CsNa2NbO4 in I-42m, No. 121 by r2SCAN → Cs 5p PDOS per atom integrated over occupied states 5.9, occupied Cs 5p band center relative to the valence band maximum -6.12 eV, Nb 4d PDOS per atom integrated over occupied states 2.7, occupied Nb 4d band center relative to the valence band maximum -2.27 eV, O 2p PDOS per atom integrated over occupied states 5.0, occupied O 2p band center relative to the valence band maximum -1.15 eV
SrAt3 in P2_1/m, No. 11 by r²SCAN+rVV10 → At 6p PDOS per atom integrated over occupied states 5.4, mean energy of the filled astatine 6p states measured from the Fermi level -2.48 eV
La2WO4(TeO3)2 in C2/c by r2SCAN → Te 5s PDOS per atom integrated over occupied states 1.3, occupied Te 5s band center relative to the valence band maximum -7.88 eV, Te 5p PDOS per atom integrated over occupied states 1.9, occupied Te 5p band center relative to the valence band maximum -4.00 eV, O 2p PDOS per atom integrated over occupied states 4.9, occupied O 2p band center relative to the valence band maximum -2.35 eV
Ag2CuPdF6 in P21/c by r²SCAN+U → Ag 4d PDOS per atom integrated over occupied states 10, occupied Ag 4d band center relative to the valence band maximum -0.80 eV, Cu 3d PDOS per atom integrated over occupied states 9.1, occupied Cu 3d band center relative to the valence band maximum -3.66 eV, Pd 4d PDOS per atom integrated over occupied states 8.3, occupied Pd 4d band center relative to the valence band maximum -1.92 eV
YSc2Cu4Ge2Si2 in Immm, No. 71 by r2SCAN → Ge 4s PDOS per atom integrated over occupied states 1.4, mean energy of the filled germanium 4s states measured from the Fermi level -9.14 eV, Ge 4p PDOS per atom integrated over occupied states 3.2, mean energy of the filled germanium 4p states measured from the Fermi level -3.08 eV, Si 3p PDOS per atom integrated over occupied states 3.5, mean energy of the filled silicon 3p states measured from the Fermi level -3.40 eV
Rb2Cu2ThSe4 in C2/m by r²SCAN+rVV10 → Rb 4p PDOS per atom integrated over occupied states 6.0, occupied Rb 4p band center relative to the valence band maximum -11.66 eV, Cu 3d PDOS per atom integrated over occupied states 9.8, occupied Cu 3d band center relative to the valence band maximum -1.93 eV, Th 6d PDOS per atom integrated over occupied states 2.4, Th 5f PDOS per atom integrated over occupied states 0.7
LaCuSiN in P4/nmm, No. 129 by r2SCAN → Si 3p PDOS per atom integrated over occupied states 2.6, mean energy of the filled silicon 3p states measured from the Fermi level -3.74 eV, N 2p PDOS per atom integrated over occupied states 4.1, mean energy of the filled nitrogen 2p states measured from the Fermi level -3.76 eV
Ca4LaIn5 in P4/mmm by r2SCAN → In 5p PDOS per atom integrated over occupied states 2.6, mean energy of the filled indium 5p states measured from the Fermi level -1.55 eV
ZrAgIn in P-6m2 by r2SCAN → Zr 4d PDOS per atom integrated over occupied states 3.0, mean energy of the filled zirconium 4d states measured from the Fermi level -1.71 eV, Ag 4d PDOS per atom integrated over occupied states 9.7, mean energy of the filled silver 4d states measured from the Fermi level -5.29 eV, In 5s PDOS per atom integrated over occupied states 1.2, mean energy of the filled indium 5s states measured from the Fermi level -6.18 eV
Ba3Sb2(PO4)4 in C2/c by r2SCAN → Ba 5p PDOS per atom integrated over occupied states 6.0, occupied Ba 5p band center relative to the valence band maximum -10.22 eV, Sb 5s PDOS per atom integrated over occupied states 1.7, occupied Sb 5s band center relative to the valence band maximum -5.89 eV, Sb 5p PDOS per atom integrated over occupied states 1.4, occupied Sb 5p band center relative to the valence band maximum -4.03 eV
ZnGa in C2/m, No. 12 by r2SCAN → Zn 3d PDOS per atom integrated over occupied states 10, mean energy of the filled zinc 3d states measured from the Fermi level -7.87 eV, Ga 4s PDOS per atom integrated over occupied states 1.4, mean energy of the filled gallium 4s states measured from the Fermi level -6.22 eV, Ga 4p PDOS per atom integrated over occupied states 2.6, mean energy of the filled gallium 4p states measured from the Fermi level -4.07 eV
La3PtN in Pnma by r2SCAN → N 2p PDOS per atom integrated over occupied states 3.9, mean energy of the filled nitrogen 2p states measured from the Fermi level -2.85 eV
BaNi2InSn in P4/nmm, No. 129 by r2SCAN → Ba 5p PDOS per atom integrated over occupied states 5.9, mean energy of the filled barium 5p states measured from the Fermi level -13.31 eV, Ni 3d PDOS per atom integrated over occupied states 9.0, mean energy of the filled nickel 3d states measured from the Fermi level -1.48 eV, In 5s PDOS per atom integrated over occupied states 1.3, mean energy of the filled indium 5s states measured from the Fermi level -5.45 eV
C5H6AgN3O3 in P1, No. 1 by r²SCAN+rVV10 → Ag 4d PDOS per atom integrated over occupied states 9.9, occupied Ag 4d band center relative to the valence band maximum -1.84 eV, C 2p PDOS per atom integrated over occupied states 2.8, occupied C 2p band center relative to the valence band maximum -5.62 eV, O 2p PDOS per atom integrated over occupied states 4.5, occupied O 2p band center relative to the valence band maximum -4.11 eV
zinc-blende boron phosphide by r2SCAN → B 2p PDOS per atom integrated over occupied states 2.7, occupied B 2p band center relative to the valence band maximum -5.23 eV, P 3p PDOS per atom integrated over occupied states 3.1, occupied P 3p band center relative to the valence band maximum -5.03 eV
La2ZnAl in Fm-3m, No. 225 by r2SCAN → Al 3p PDOS per atom integrated over occupied states 2.2, mean energy of the filled aluminum 3p states measured from the Fermi level -1.19 eV
Ba2ZnGe2 in C2/m, No. 12 by r2SCAN → Ba 5p PDOS per atom integrated over occupied states 6.0, mean energy of the filled barium 5p states measured from the Fermi level -14.10 eV, Zn 3d PDOS per atom integrated over occupied states 10, mean energy of the filled zinc 3d states measured from the Fermi level -7.57 eV, Ge 4s PDOS per atom integrated over occupied states 1.7, mean energy of the filled germanium 4s states measured from the Fermi level -8.21 eV
Hf2ZnN in Cmcm, No. 63 by r2SCAN → Hf 5d PDOS per atom integrated over occupied states 3.0, mean energy of the filled hafnium 5d states measured from the Fermi level -2.95 eV, Zn 3d PDOS per atom integrated over occupied states 9.9, mean energy of the filled zinc 3d states measured from the Fermi level -7.40 eV, N 2p PDOS per atom integrated over occupied states 4.0, mean energy of the filled nitrogen 2p states measured from the Fermi level -5.80 eV
Cd2NpMoO8 in Cmmm, No. 65 by r²SCAN+U → Cd 4d PDOS per atom integrated over occupied states 9.9, occupied Cd 4d band center relative to the valence band maximum -6.32 eV, Np 6d PDOS per atom integrated over occupied states 1.6, occupied Np 6d band center relative to the valence band maximum -3.69 eV, Np 5f PDOS per atom integrated over occupied states 3.6, occupied Np 5f band center relative to the valence band maximum -1.70 eV
La2ScSn2 in P4/mbm by r2SCAN → La 5d PDOS per atom integrated over occupied states 2.2, mean energy of the filled lanthanum 5d states measured from the Fermi level -1.66 eV, La 4f PDOS per atom integrated over occupied states 0.1, mean energy of the filled lanthanum 4f states measured from the Fermi level -1.26 eV, Sc 3d PDOS per atom integrated over occupied states 1.5, mean energy of the filled scandium 3d states measured from the Fermi level -1.10 eV
Nb4ZnGa in P4/mcc, No. 124 by r2SCAN → Ga 4p PDOS per atom integrated over occupied states 2.4, mean energy of the filled gallium 4p states measured from the Fermi level -2.85 eV
Ag2ZrF6 in P4_2/mnm, No. 136 by r2SCAN → Ag 4d PDOS per atom integrated over occupied states 10, occupied Ag 4d band center relative to the valence band maximum -0.73 eV, Zr 4d PDOS per atom integrated over occupied states 1.5, occupied Zr 4d band center relative to the valence band maximum -5.19 eV, F 2p PDOS per atom integrated over occupied states 5.6, occupied F 2p band center relative to the valence band maximum -4.20 eV
La8P3OTe4 in R-3m by r²SCAN+rVV10 → La 5d PDOS per atom integrated over occupied states 2.0, mean energy of the filled lanthanum 5d states measured from the Fermi level -2.84 eV, La 4f PDOS per atom integrated over occupied states 0.2, mean energy of the filled lanthanum 4f states measured from the Fermi level -2.27 eV, P 3p PDOS per atom integrated over occupied states 3.7, mean energy of the filled phosphorus 3p states measured from the Fermi level -2.68 eV
LiHfCoSn in F-43m, No. 216 by r2SCAN → Sn 5p PDOS per atom integrated over occupied states 3.3, occupied Sn 5p band center relative to the valence band maximum -3.00 eV
Ba8Au4Zn in C2/m, No. 12 by r2SCAN → Ba 5p PDOS per atom integrated over occupied states 6.0, mean energy of the filled barium 5p states measured from the Fermi level -14.52 eV, Au 5d PDOS per atom integrated over occupied states 9.8, mean energy of the filled gold 5d states measured from the Fermi level -4.79 eV, Zn 3d PDOS per atom integrated over occupied states 10, mean energy of the filled zinc 3d states measured from the Fermi level -7.16 eV
La3Mg2Pt2AuIn in Amm2, No. 38 by r2SCAN → Au 5d PDOS per atom integrated over occupied states 9.6, mean energy of the filled gold 5d states measured from the Fermi level -5.13 eV, In 5s PDOS per atom integrated over occupied states 1.3, mean energy of the filled indium 5s states measured from the Fermi level -5.59 eV, In 5p PDOS per atom integrated over occupied states 2.3, mean energy of the filled indium 5p states measured from the Fermi level -2.26 eV
C13H17BCl2N2 in Cc by r²SCAN+rVV10 → N 2p PDOS per atom integrated over occupied states 2.9, occupied N 2p band center relative to the valence band maximum -5.54 eV, Cl 3p PDOS per atom integrated over occupied states 5.4, occupied Cl 3p band center relative to the valence band maximum -2.12 eV
NbNi2TeSe2 in P2_1/m, No. 11 by r²SCAN+rVV10 → Ni 3d PDOS per atom integrated over occupied states 8.9, mean energy of the filled nickel 3d states measured from the Fermi level -1.90 eV, Nb 4d PDOS per atom integrated over occupied states 4.2, mean energy of the filled niobium 4d states measured from the Fermi level -3.07 eV, Te 5s PDOS per atom integrated over occupied states 1.8, mean energy of the filled tellurium 5s states measured from the Fermi level -11.62 eV
C17H15BrOS in P21 by r²SCAN+rVV10 → S 3p PDOS per atom integrated over occupied states 4.0, occupied S 3p band center relative to the valence band maximum -2.71 eV, Br 4p PDOS per atom integrated over occupied states 5.0, occupied Br 4p band center relative to the valence band maximum -2.98 eV
Pt2PdGe in Fmmm, No. 69 by r2SCAN → Pt 5d PDOS per atom integrated over occupied states 9.0, mean energy of the filled platinum 5d states measured from the Fermi level -3.44 eV, Pd 4d PDOS per atom integrated over occupied states 9.3, mean energy of the filled palladium 4d states measured from the Fermi level -3.33 eV, Ge 4s PDOS per atom integrated over occupied states 1.5, mean energy of the filled germanium 4s states measured from the Fermi level -9.45 eV
Ca8Sb4H2O in I4/mmm, No. 139 by r2SCAN → Sb 5s PDOS per atom integrated over occupied states 1.8, occupied Sb 5s band center relative to the valence band maximum -8.45 eV, Sb 5p PDOS per atom integrated over occupied states 5.0, occupied Sb 5p band center relative to the valence band maximum -1.49 eV, O 2p PDOS per atom integrated over occupied states 5.4, occupied O 2p band center relative to the valence band maximum -3.83 eV
Ba3Ge4P6 in P2_1/m, No. 11 by r²SCAN+rVV10 → Ba 5p PDOS per atom integrated over occupied states 6.0, occupied Ba 5p band center relative to the valence band maximum -13.39 eV, Ge 4s PDOS per atom integrated over occupied states 1.3, occupied Ge 4s band center relative to the valence band maximum -9.45 eV, Ge 4p PDOS per atom integrated over occupied states 2.5, P 3p PDOS per atom integrated over occupied states 4.1